Within rVV10, Sn2As2STe4 [P-3m1] (constrained to the Sn2Sb2STe4 lattice) is found to have a computed minimum direct band gap of 0.365 eV.
phosphorus trifluoride [Ama2] (at a pressure of 1.5 GPa) was studied in r2SCAN+D3(BJ), where its computed minimum direct band gap equals 6.263 eV.
Within HSE, CdHg2Zn2Se5 [I-4m2] is found to have a computed minimum direct band gap of 0.954 eV.
Within HSE, CdHg3ZnSe5 [Imm2] (at 4 GPa) is found to have a computed minimum direct band gap of 0.682 eV.
Within HSE, geikielite (MgTiO3) [R-3] is found to have a computed minimum direct band gap of 5.328 eV. As measured, it has a band gap of 3.7 eV (geikielite).
Within HSE, AlSb3Nb4O16 [P1] (remark: doubtful: the cell isn't fully relaxed) is found to have a computed minimum direct band gap of 3.401 eV and a hole effective mass mh* harmonically averaged over directions of 3.419 mₑ.
BiSb3O8 [C2] ((001)-plane biaxial strain: +3%, cell clamped out of plane) was studied in HSE, where its computed minimum direct band gap equals 3.532 eV.
GeSi2 [Imma] (uniaxial [010] strain of +1%) was studied in r2SCAN0, where its computed minimum direct band gap equals 2.279 eV.
Within HSE, SrCa2As2 [P-3m1] ((0001)-plane biaxial strain: +2.4%, cell clamped out of plane) is found to have a computed minimum direct band gap of 2.102 eV.
Within HSE, KAgO2 [C2/c] (+1.5% biaxial strain in the (001) plane) is found to have a computed minimum direct band gap of 3.214 eV.
Within GW (G0W0@r2SCAN), bixbyite In2O3 [Ia-3] is found to have a computed minimum direct band gap of 1.994 eV. As measured, it has a band gap of 2.6 eV.
Within GW (G0W0@r2SCAN), Ag2Al2TeSe3 [C2] is found to have a computed minimum direct band gap of 2.357 eV.